DFT results

Compound, Space group, Method, V/N [Å3/atom]
tetragonal BST50, No. 123, B3LYP, 13